Relaxed structures from a DFT study of OH adsorbed on bare Si(111), with adatoms and rest atoms (2×2)

They can include metastable forms and reference structures, such as a clean host or a free molecule. Learned potentials proposed many of the starting structures, and made any amorphous part.

A slab (H13OSi75, net moment 1 μB), relaxed in r2SCAN+rVV10 with the first 36 atoms held:
89
Lattice="13.3149 0 0 -6.6574 11.531 0 0 0 27" pbc="T T F"
H 2.221 0.004 5
H 8.894 0.004 5.002
H 5.543 1.939 5.002
H 12.199 1.91 5.002
H 2.236 3.848 5.002
H 8.879 3.847 5
H -1.115 5.782 5.002
H 5.541 5.754 5.002
H -4.421 7.691 5.002
H 2.221 7.691 5
H -1.116 9.598 5.002
H 5.543 9.626 5.002
Si 2.219 0 6.497
Si 8.877 0 6.497
Si -1.11 1.922 6.497
Si 5.548 1.922 6.497
Si 2.219 3.844 6.497
Si 8.877 3.844 6.497
Si -1.11 5.766 6.497
Si 5.548 5.766 6.497
Si -4.438 7.687 6.497
Si 2.219 7.687 6.497
Si -1.11 9.609 6.497
Si 5.548 9.609 6.497
Si 0 0 7.282
Si 6.657 0 7.282
Si 3.329 1.922 7.282
Si 9.986 1.922 7.282
Si 0 3.844 7.282
Si 6.657 3.844 7.282
Si -3.329 5.766 7.282
Si 3.329 5.766 7.282
Si 0 7.687 7.282
Si 6.657 7.687 7.282
Si -3.329 9.609 7.282
Si 3.329 9.609 7.282
Si 3.304 1.865 9.63
Si 9.956 1.993 9.631
Si 6.734 3.853 9.632
Si 9.956 5.715 9.617
Si 3.285 5.829 9.632
Si 0.061 7.69 9.616
Si 3.286 9.549 9.631
Si -3.351 9.651 9.617
Si -6.593 11.524 9.632
Si -0.011 3.866 9.663
Si 6.653 7.673 9.665
Si 0.017 11.529 9.663
Si 11.088 0.001 10.07
Si 4.443 3.852 10.07
Si -2.213 7.681 10.09
Si 1.095 1.949 10.476
Si 7.761 1.913 10.517
Si -2.208 3.856 10.532
Si 1.096 5.763 10.532
Si 7.771 5.782 10.534
Si 4.451 7.689 10.519
Si 1.097 9.616 10.53
Si 7.764 9.581 10.495
Si -2.192 11.522 10.492
Si 11.083 0.009 12.341
Si 4.447 3.866 12.341
Si -2.211 7.687 12.317
Si 1.112 1.925 12.879
Si 7.851 2.054 12.924
Si 10.961 3.898 12.94
Si 7.862 5.666 12.942
Si 1.133 5.91 12.941
Si 4.286 7.685 12.927
Si 1.152 9.483 12.937
Si -5.522 9.582 12.904
Si -2.204 11.498 12.899
Si 2.224 0 13.527
Si 12.104 1.851 13.464
Si 5.51 2.043 13.461
Si 2.338 3.899 13.464
Si 5.514 5.687 13.454
Si -1.205 5.933 13.542
Si -4.228 7.655 13.548
Si -1.182 9.416 13.549
Si 5.465 9.705 13.465
Si 2.31 11.524 13.45
Si 8.88 3.85 14.034
Si 2.212 7.692 14.032
Si 11.075 0.005 14.745
Si 4.45 3.864 14.745
Si -2.23 7.677 14.959
O -2.337 7.694 16.6
H -1.515 7.649 17.097

A slab (H13OSi75, net moment 1 μB), relaxed in r2SCAN+rVV10 with the first 36 atoms held:
89
Lattice="13.3149 0 0 -6.6574 11.531 0 0 0 27" pbc="T T F"
H 2.221 0.004 5
H 8.894 0.004 5.002
H 5.543 1.939 5.002
H 12.199 1.91 5.002
H 2.236 3.848 5.002
H 8.879 3.847 5
H -1.115 5.782 5.002
H 5.541 5.754 5.002
H -4.421 7.691 5.002
H 2.221 7.691 5
H -1.116 9.598 5.002
H 5.543 9.626 5.002
Si 2.219 0 6.497
Si 8.877 0 6.497
Si -1.11 1.922 6.497
Si 5.548 1.922 6.497
Si 2.219 3.844 6.497
Si 8.877 3.844 6.497
Si -1.11 5.766 6.497
Si 5.548 5.766 6.497
Si -4.438 7.687 6.497
Si 2.219 7.687 6.497
Si -1.11 9.609 6.497
Si 5.548 9.609 6.497
Si 0 0 7.282
Si 6.657 0 7.282
Si 3.329 1.922 7.282
Si 9.986 1.922 7.282
Si 0 3.844 7.282
Si 6.657 3.844 7.282
Si -3.329 5.766 7.282
Si 3.329 5.766 7.282
Si 0 7.687 7.282
Si 6.657 7.687 7.282
Si -3.329 9.609 7.282
Si 3.329 9.609 7.282
Si 0.045 0.002 9.617
Si 3.295 1.873 9.623
Si 9.956 1.975 9.625
Si 6.733 3.84 9.629
Si 9.953 5.7 9.628
Si 3.296 5.834 9.628
Si 0.076 7.694 9.629
Si 3.299 9.559 9.625
Si -3.362 9.661 9.623
Si 6.673 0.002 9.667
Si -0.009 3.856 9.664
Si 6.649 7.678 9.664
Si 11.088 0.001 10.116
Si 4.443 3.852 10.068
Si -2.215 7.681 10.068
Si 4.457 0.001 10.478
Si 1.095 1.938 10.479
Si 7.765 1.911 10.531
Si -2.208 3.84 10.527
Si 1.105 5.755 10.519
Si 7.762 5.779 10.519
Si 4.45 7.694 10.528
Si 1.108 9.623 10.531
Si 7.752 9.596 10.479
Si 4.455 3.86 12.339
Si -2.202 7.68 12.338
Si 11.094 0.003 12.378
Si 4.43 0.003 12.875
Si 1.095 1.909 12.87
Si 7.871 2.026 12.936
Si 10.961 3.831 12.931
Si 7.843 5.631 12.926
Si 1.184 5.904 12.925
Si 4.304 7.706 12.932
Si 1.216 9.509 12.937
Si 7.751 9.625 12.87
Si 9.028 0.002 13.518
Si 12.104 1.805 13.518
Si 5.529 2.049 13.466
Si 2.344 3.869 13.458
Si 5.499 5.689 13.451
Si -1.159 5.847 13.45
Si -4.313 7.665 13.457
Si -1.127 9.488 13.466
Si 5.446 9.731 13.519
Si 2.22 0.001 13.639
Si 8.885 3.841 14.034
Si 2.228 7.693 14.035
Si 4.448 3.858 14.745
Si -2.21 7.677 14.744
Si 11.091 0.003 14.95
O 2.319 0.001 15.298
H -5.171 11.526 15.78

A slab (H13OSi75, net moment 1 μB), relaxed in r2SCAN+rVV10 with the first 36 atoms held:
89
Lattice="13.3149 0 0 -6.6574 11.531 0 0 0 27" pbc="T T F"
H 2.221 0.004 5
H 8.894 0.004 5.002
H 5.543 1.939 5.002
H 12.199 1.91 5.002
H 2.236 3.848 5.002
H 8.879 3.847 5
H -1.115 5.782 5.002
H 5.541 5.754 5.002
H -4.421 7.691 5.002
H 2.221 7.691 5
H -1.116 9.598 5.002
H 5.543 9.626 5.002
Si 2.219 0 6.497
Si 8.877 0 6.497
Si -1.11 1.922 6.497
Si 5.548 1.922 6.497
Si 2.219 3.844 6.497
Si 8.877 3.844 6.497
Si -1.11 5.766 6.497
Si 5.548 5.766 6.497
Si -4.438 7.687 6.497
Si 2.219 7.687 6.497
Si -1.11 9.609 6.497
Si 5.548 9.609 6.497
Si 0 0 7.282
Si 6.657 0 7.282
Si 3.329 1.922 7.282
Si 9.986 1.922 7.282
Si 0 3.844 7.282
Si 6.657 3.844 7.282
Si -3.329 5.766 7.282
Si 3.329 5.766 7.282
Si 0 7.687 7.282
Si 6.657 7.687 7.282
Si -3.329 9.609 7.282
Si 3.329 9.609 7.282
Si 3.304 1.869 9.623
Si 9.954 1.991 9.629
Si 6.733 3.85 9.628
Si 9.958 5.715 9.625
Si 3.288 5.83 9.629
Si 0.061 7.689 9.625
Si 3.289 9.549 9.628
Si -3.35 9.649 9.618
Si -6.595 11.528 9.623
Si 6.673 -0.001 9.664
Si -0.007 3.859 9.667
Si 6.654 7.676 9.664
Si 11.089 0.002 10.068
Si 4.443 3.853 10.067
Si -2.214 7.682 10.116
Si 1.101 1.94 10.478
Si 7.761 1.913 10.518
Si -2.206 3.849 10.531
Si 1.101 5.759 10.531
Si 7.767 5.779 10.528
Si 4.452 7.69 10.519
Si 1.101 9.618 10.527
Si 7.764 9.59 10.479
Si -2.198 11.526 10.479
Si 11.08 0.011 12.339
Si 4.443 3.866 12.337
Si -2.216 7.688 12.379
Si 1.117 1.916 12.873
Si 7.849 2.056 12.925
Si 10.956 3.885 12.937
Si 7.85 5.659 12.931
Si 1.146 5.908 12.936
Si 4.283 7.687 12.926
Si 1.166 9.487 12.931
Si -5.526 9.604 12.871
Si -2.223 11.512 12.87
Si 5.506 5.685 13.449
Si 12.109 1.846 13.466
Si 5.506 2.043 13.456
Si 2.338 3.891 13.464
Si -1.185 5.898 13.518
Si -4.282 7.66 13.52
Si -1.16 9.464 13.518
Si 5.466 9.707 13.458
Si 2.315 11.529 13.45
Si 2.22 0.003 13.64
Si 8.877 3.854 14.034
Si 2.211 7.694 14.034
Si 11.082 0.004 14.744
Si 4.445 3.859 14.743
Si -2.215 7.686 14.95
O 2.17 0.093 15.298
H -4.06 10.91 15.781

A slab (H13OSi75, net moment 1 μB), relaxed in r2SCAN+rVV10 with the first 36 atoms held:
89
Lattice="13.3149 0 0 -6.6574 11.531 0 0 0 27" pbc="T T F"
H 2.221 0.004 5
H 8.894 0.004 5.002
H 5.543 1.939 5.002
H 12.199 1.91 5.002
H 2.236 3.848 5.002
H 8.879 3.847 5
H -1.115 5.782 5.002
H 5.541 5.754 5.002
H -4.421 7.691 5.002
H 2.221 7.691 5
H -1.116 9.598 5.002
H 5.543 9.626 5.002
Si 2.219 0 6.497
Si 8.877 0 6.497
Si -1.11 1.922 6.497
Si 5.548 1.922 6.497
Si 2.219 3.844 6.497
Si 8.877 3.844 6.497
Si -1.11 5.766 6.497
Si 5.548 5.766 6.497
Si -4.438 7.687 6.497
Si 2.219 7.687 6.497
Si -1.11 9.609 6.497
Si 5.548 9.609 6.497
Si 0 0 7.282
Si 6.657 0 7.282
Si 3.329 1.922 7.282
Si 9.986 1.922 7.282
Si 0 3.844 7.282
Si 6.657 3.844 7.282
Si -3.329 5.766 7.282
Si 3.329 5.766 7.282
Si 0 7.687 7.282
Si 6.657 7.687 7.282
Si -3.329 9.609 7.282
Si 3.329 9.609 7.282
Si 0.072 0.005 9.625
Si 3.297 1.857 9.631
Si 9.956 1.991 9.631
Si 6.73 3.844 9.625
Si 9.964 5.719 9.628
Si 3.295 5.825 9.622
Si 0.059 7.689 9.62
Si 3.296 9.553 9.62
Si -3.35 9.659 9.627
Si 6.657 0.005 9.668
Si -0.001 3.842 9.669
Si 6.653 7.688 9.66
Si 11.098 0.003 10.063
Si 4.441 3.844 10.064
Si -2.212 7.689 10.136
Si 1.105 1.934 10.525
Si 7.762 1.912 10.521
Si -2.201 3.854 10.534
Si 1.104 5.754 10.499
Si 7.761 5.782 10.5
Si 4.449 7.689 10.509
Si 1.105 9.624 10.495
Si 7.76 9.596 10.493
Si -2.202 11.525 10.53
Si 11.06 0.025 12.332
Si 4.399 3.833 12.332
Si -2.214 7.692 12.405
Si 1.164 1.787 12.935
Si 7.821 2.063 12.929
Si 10.955 3.855 12.948
Si 7.782 5.64 12.902
Si 1.17 5.884 12.891
Si 4.273 7.691 12.911
Si 1.176 9.499 12.885
Si -5.534 9.742 12.892
Si -2.356 11.529 12.942
Si -4.394 7.692 13.336
Si 8.959 0.012 13.443
Si 2.3 3.839 13.448
Si 5.452 5.67 13.438
Si 5.452 9.713 13.436
Si 12.133 1.828 13.461
Si 5.475 2.026 13.457
Si -1.149 5.87 13.488
Si -1.139 9.518 13.477
Si 8.861 3.868 14.035
Si 2.192 7.692 14.001
Si -4.45 11.506 14.031
Si 4.416 3.853 14.73
Si 4.414 11.528 14.729
O -3.565 7.7 14.967
Si -1.658 7.701 15.084
H -4.021 8.035 15.75
